* a single Ru adatom on Cu(100) with Ge in a quarter of its top layer: transition-state theory on PBEsol with r²SCAN+rVV10's prefactor (remark: not checked against measurements; a lower route may have been missed; the adatom is metastable, as it's lower once it enters or rearranges the surface; functionals disagree on its spin; the added element's arrangement is assumed; the prefactor is assumed, and may be tenfold off) single-path rate of place exchange between adatom and surface atom at 25 °C 2.5e+09 s⁻¹, single-path rate of place exchange between adatom and surface atom at 100 °C 1.1e+10 s⁻¹, single-path rate of place exchange between adatom and surface atom at 250 °C 5.8e+10 s⁻¹, single-path rate of place exchange between adatom and surface atom at 400 °C 1.5e+11 s⁻¹
* dissociation of Zn(C₂H₅)(hfac)* into Zn(C₂H₅)* and hfac* on Ru(0001), hfac: hexafluoroacetylacetonate: rev-vdW-DF2 (remark: the saddle has no imaginary mode on a rigid slab) d(Zn–O) at the transition state for the bond being cleaved 2.54 Å, net atomic Bader charges summed over the adsorbate in the transition state -1.09 e, E_ZPE(TS) − E_ZPE(IS) -0.01 eV
* titanium disilicide (TiSi₂) [Cmcm], 0.2 at.% excess Ti: PBEsol + dilute-defect thermodynamics (remark: the same calculation in r2SCAN missed its lab check on diffusion in compounds) Q_eff (Si vacancy, ∥ c, 300 °C), formation plus migration 0.57 eV, Q_eff (Si interstitial, ∥ c, 300 °C), formation plus migration 6.05 eV
* amorphous InGaZnO₄ cooled from the melt at 3 K/ps, In atom (bonded to 6 O at 2.02 to 2.45 Å), defect-free, quenched sample 7: LAK on r²SCAN geometries (remark: such values missed their lab check, which had only other elements; a learned potential made the glass) C_Q(¹¹⁵In) 177 MHz
* amorphous SiO2 with 4.1 OH per nm², adsorbed product of the step O-H* + Hf(NEtMe)4 → O-Hf(NEtMe)3* + HNEtMe, coverage 0.69 per nm²: r²SCAN on r²SCAN+rVV10 geometries (remark: one small patch, and a learned potential made the glass; the surface is metastable, as it has a lower form; the product may have lower forms) adsorption-induced vacuum level shift ΔE_vac (relative to the surface without adsorbate) -0.58 eV
* bare CoO(100), reaction Co* + TiCl4(g) → [1 Ti in Co's place, with 2 Cl adsorbed]* + CoCl2(g) at a top Co atom (originally bonded to 5 O), 1.42 nm² cell: HSE06-D3(BJ)//r²SCAN+rVV10 (remark: not checked against measurements; a structure isn't fully relaxed) reaction energy for the conversion step -1.35 eV
* W monomer on Mo(110) with a quarter of the first-layer atoms replaced by Si: transition-state theory on r²SCAN+rVV10 (remark: not checked against measurements; the added element's arrangement is assumed) single-path hopping rate in the most favorable direction at 25 °C 7.2e-07 s⁻¹, single-path hopping rate in the most favorable direction at 100 °C 0.0040 s⁻¹, single-path hopping rate in the most favorable direction at 250 °C 75 s⁻¹, single-path hopping rate in the most favorable direction at 400 °C 17000 s⁻¹
* Si(001)-2×1 with all other surface sites capped by H, band of the rock of GeH3 bonded to Si (mixed with the rock of GeH3 bonded to Ge; motion of the slab's own bonds; 2 modes per cell) at the reacting site after the step Ge2H6(g) → GeH3* + GeH3* (at neighbouring atoms of two dimers in one row (bare Si and bare Ge)), 2.4 nm² cell: r²SCAN+rVV10 (remark: the product may have lower forms) contribution of the assigned motion to the band 62 %
* clean m-ZrO₂(1̄11), O atom (bonded to H and C, and to Zr of the surface; donating an H bond to O) of intact adsorbed MeOH, coverage 0.75 per nm²: r²SCAN ΔSCF on r²SCAN+rVV10 geometries (remark: not checked against measurements) O 1s core-level shift (CLS) with respect to O bonded to H and C in gas-phase MeOH -1.31 eV, initial-state part of the O 1s shift (relative to O bonded to H and C in gaseous MeOH) 1.09 eV, final-state (screening) part of the O 1s shift (relative to O bonded to H and C in gaseous MeOH) -2.40 eV
* α-AlF3(11-20), reaction Al* + 3 F* + H(Me2amd)(g) → Al vacancy + AlF2(Me2amd)(g) + HF(g) (Me2amd = N,N'-dimethylacetamidinate) at a top Al atom (originally bonded to 5 F), 1.39 nm² cell: ωB97M-V//r²SCAN+rVV10 (remark: r2SCAN+rVV10 missed its lab check on which materials etch) energy change of the overall reaction per etched atom 3.66 eV
* β-silicon nitride, Ge–H complex (Ge_Si–Hᵢ), in its lowest form at each charge: r²SCAN (remark: not checked against measurements) lowest eigenvalue of the elastic dipole tensor in charge state -1, with the Fermi level at the VBM (positive for lattice expansion) 2.4 eV, intermediate principal value of the elastic dipole tensor (positive = expansive) for charge state -1, Fermi level at the VBM 5.9 eV, elastic dipole tensor, max. principal value (q = -1, EF at VBM, > 0 for expansion) 19.5 eV
* reaction cyclo[CH2CH2CH2CH2CH2CH]* → cyclo[CH2CH2CH2CH2CHCH]* + H* on Al-terminated γ-TiAl(110): RPBE//rev-vdW-DF2 (remark: not checked against measurements) reaction energy relative to isolated adsorbed species, without coadsorbate interactions 0.03 eV
* Hf in place of Zr at the 180° domain wall on (110) in polar orthorhombic (Pca21) Hf0.5Zr0.5O2, with the tetragonal pattern reversed and the polar layers in register, cations ordered in planes that alternate along c, charge 0, defect at (0.5, 0, 0.5) of the non-polar parent's cell, one defect per 74 Å² of wall: r²SCAN on r²SCAN+rVV10 geometries (remark: not checked against measurements) binding energy of the defect to the domain wall, positive for attraction 0.007 eV, magnitude of ΔE between the domains on either side of the wall 0.000 eV
* MgO [Fm-3m], Pt on Mg's site, neutral, 2 unpaired electrons: r²SCAN Pt–O interatomic distance (6 closest O neighbours) 2.23 Å, radial force constant kr between Pt and each of its 6 nearest O neighbours 6.0 eV/Å²
* [TiO(CH₄N₂O)(OH)₂(H₂O)₂] dissolved in water, distorted octahedral, singlet, ligand bound by 1 carbonyl O; ligand, in any protonation state: urea: ωB97M-V/SMD//B3LYP-D4 with no outer waters Wiberg bond order from Ti to the ligand's carbonyl O 0.34, WBI(Ti–O_oxo) 1.78, smallest Wiberg bond order among the Ti–OH bonds 0.76, largest Ti–O(hydroxo) Wiberg bond index 0.79, Ti–Ow Wiberg bond index (min) 0.12, maximum titanium–water bond order (Wiberg) 0.23
* the reaction SiCl3* → SiCl2* + Cl* on Si-terminated TaSi2(10-12): r²SCAN+rVV10//rev-vdW-DF2 (remark: not checked against measurements) reaction energy relative to isolated adsorbed species, without coadsorbate interactions -0.32 eV
* alpha-Al2O3 [R-3c], interstitial O, in its lowest form at each charge: DD-r²SCAN (remark: not checked against measurements) (2-/0) CTL above the VBM 5.37 eV, shift per unit pressure of the (0/-2) defect level measured from the valence band edge, ET − EV 12 meV/GPa, pressure derivative of the (0/-2) level depth below the conduction-band minimum 39 meV/GPa
* clean β-Ga₂O₃(010) surface, reaction Ga(acnac)2* + Hacnac(g) → Ga(acnac)3* + H* (on O) (acnac = 4-iminopent-2-en-2-olate) at a top Ga atom (originally bonded to 3 O), 1.37 nm² cell: HSE06-D3(BJ)//r²SCAN+rVV10 (remark: not checked against measurements; a state may be metastable; crowded by its periodic images; the surface is metastable, as it has a lower form) ligand uptake energy (negative = exothermic) -0.87 eV
* isolated neutral Cl–Zr diatomic system, lowest electronic state found, spin-unrestricted: scalar-relativistic r²SCAN net number of unpaired electrons at 0.6 Å 1, net number of unpaired electrons at 0.7 Å 1, net number of unpaired electrons at 0.8 Å 1, net number of unpaired electrons at 0.9 Å 1, net number of unpaired electrons at 1 Å 3, net number of unpaired electrons at 1.1 Å 1
* rock salt AlN with Er on 4.17% of the cation sites, stress-free, one quasi-random Al46Er2N48 cell: DFT-LDA (remark: not checked against measurements) unit-cell edge length a 4.057 Å
* interstitial Cl in amorphous In-Zn-O with an In/Zn atomic ratio of 2/1, at a site where it rests at charge -1 as a chloride ion, with Cl bonded to Zn at 2.60 Å, In at 2.62 Å, In at 2.86 Å, Fermi level at the conduction band minimum, against ½Cl2: HSE06 (relaxed in HSE06) (remark: a learned potential made the glass; not checked against measurements; one site in one model; includes a lasting rearrangement of the glass) formation energy in charge state -1 -1.02 eV
* amorphous HfO₂ with 6.7 OH per 100 Å² of surface, reaction [C6H13S]* + HfCp(NMe2)3 → NMe2* + [C6H13S]Hf(C5H5)(NMe2)2 (HfCp(NMe2)3 = (cyclopentadienyl)tris(dimethylamido)hafnium) at a full inhibitor layer of hexanethiol (bound by HexSH + OH* → C6H13S* + H2O; 4.2 per nm²), less one molecule per cell,, 1.19 nm² cell, gas at 10 Pa: transition-state theory on rev-vdW-DF2//r²SCAN+rVV10 (remark: not checked against measurements; from a constrained structure, not a true saddle; one patch of a glass that a learned potential made; with estimated vibrations) log10 of the site-normalized net reaction rate in s⁻¹ at 150 °C, with competing channels neglected -20.3, log10 of the site-normalized net reaction rate in s⁻¹ at 250 °C, with competing channels neglected -17.8, log10 of the site-normalized net reaction rate in s⁻¹ at 350 °C, with competing channels neglected -16.1
* otherwise H-covered 4H-SiC(112̄0), reaction SiHCl3(g) → SiCl3* + H* (dissociative adsorption; SiCl3 goes to the Si atom and H to the C atom) at two bonded surface atoms (bare Si and bare C), 1.07 nm² cell: rev-vdW-DF2//r²SCAN+rVV10 (remark: not checked against measurements) adsorption energy prior to reaction, negative for binding -0.49 eV, E_rxn (product vs. separated reactants) -2.84 eV
* gas-phase reaction B(iBu)Cl2 → BHCl2 + Me2C=CH2: transition-state theory on CCSD(T)//PBE0-D3(BJ) (remark: not checked against measurements) log10 of the high-pressure-limit unimolecular rate constant k∞ in s⁻¹ at 200 °C -3.8, log10 of the high-pressure-limit unimolecular rate constant k∞ in s⁻¹ at 300 °C -0.9, log10 of the high-pressure-limit unimolecular rate constant k∞ in s⁻¹ at 400 °C 1.2
* amorphous In-Ga-Zn oxide (In:Ga:Zn = 4:1:1), O atom (bonded to 3 In and 1 Zn; 3.91 Å from the defect) at interstitial H (charge -1; as a hydroxyl; nearest metals Zn at 2.5 Å, In at 2.8 Å, In at 2.8 Å, Ga at 3.0 Å and Ga at 3.1 Å): r²SCAN (remark: such values missed their lab check; a learned potential made the glass; it may ionize in a larger cell; metals trap two of the electrons, and in HSE06 such forms are almost never as stable as charge +1) C_Q(¹⁷O) -2.16 MHz, η (EFG) 0.58
* Al₂La [Fd3̄m], stoichiometric crystal: r²SCAN + transition-state theory with r²SCAN vibrations (remark: this method missed its lab check on diffusion in compounds; a lower path may exist) activation energy for net-transport (non-tracer) diffusion of whole formula units at 300 °C 2.30 eV, log10[Df.u. (cm² s⁻¹)] for net mass transport of complete formula units, not tracer diffusion, at 100 °C -32.8, log10[Df.u. (cm² s⁻¹)] for net mass transport of complete formula units, not tracer diffusion, at 300 °C -21.9, log10[Df.u. (cm² s⁻¹)] for net mass transport of complete formula units, not tracer diffusion, at 400 °C -18.9, pre-exponential factor of the net-transport (non-tracer) diffusion coefficient of whole formula units 0.02 cm²/s, ΔV* for diffusion of whole formula units (net transport, not tracer) 0.96 atomic volumes
* Sc(OH)F(H₂O)–OSc(OH)₂(H₂O) + H₃O⁺(aq) (Sc–O acid hydrolysis, Sc₂O₃ cluster model), 3 further explicit waters, etchant at 1 mol/L, hydrolysis: PBE0-D3(BJ)/SMD//B3LYP-D4 (remark: this method missed its lab check; includes the metal's uptake of water; the metal may hold too few waters; forms with a further bridge, which can be much lower, were left out) Gibbs free energy of the reactant complex relative to the separated reactants at 25 °C -95.4 kJ mol⁻¹, Gibbs energy of the activated complex for scandium–oxygen bond rupture minus that of the isolated reactants at 25 °C -45.3 kJ mol⁻¹, Gibbs energy ΔG of the post-reactive complex relative to the reactants at infinite separation (25 °C) -59.2 kJ mol⁻¹
* magnesium on the Si sublattice at the Σ11 (113)[11̄0] symmetric tilt grain boundary in fluorite CoSi₂, 1.07 solute atoms per nm²: RPBE (remark: not checked against measurements) minimum E_seg with respect to an equivalent bulk CoSi₂ site (negative if bound) -1.02 eV
* gaseous GaEt2, name: diethylgallium: binary-encounter-Bethe (BEB) theory on Hartree-Fock orbitals with an ωB97M-V threshold (remark: not checked against measurements) 8 eV total electron ionisation (EI) cross-section 0.250 Å², 10 eV total electron ionisation (EI) cross-section 0.697 Å², 12 eV total electron ionisation (EI) cross-section 1.29 Å², 15 eV total electron ionisation (EI) cross-section 2.64 Å², 20 eV total electron ionisation (EI) cross-section 5.91 Å², 30 eV total electron ionisation (EI) cross-section 10.5 Å²
* (Mg, Ti)-codoped w-GaN with Mg on 4.17% and Ti on 4.17% of cation sites, stress-free, one quasi-random Ga44Mg2Ti2N48 cell, single domain: r²SCAN (remark: the same calculation in r2SCAN+rVV10 missed its lab check) 33 component of the piezoelectric strain tensor d 2.9 pm/V, 31 component of the piezoelectric strain tensor d -1.4 pm/V, 15 component of the piezoelectric strain tensor d -2.8 pm/V, d33,f piezo coefficient of a clamped thin film (c-axis direction) 2.12 pm/V
* ZrSiO4 [I41/amd], vacancy of Zr, in its lowest form at each charge: r²SCAN (remark: a doubtful state; not checked against measurements) (4-/2-) CTL above the VBM 1.16 eV, shift per unit pressure of the (-2/-4) defect level measured from the valence band edge, ET − EV 20 meV/GPa, pressure derivative of the (-2/-4) level depth below the conduction-band minimum 8 meV/GPa
* atomic oxygen incorporated interstitially just below the Al-terminated (110) facet of Al₃Ta, 1.4 O atoms/nm², most stable site 2.15 to 4.3 Å deep: rev-vdW-DF2 height h of O above the top atoms of the bare surface -3.83 Å, d_min(O–Al) 1.95 Å, d_min(O–Ta) 2.11 Å, q_Bader(O) -1.84 e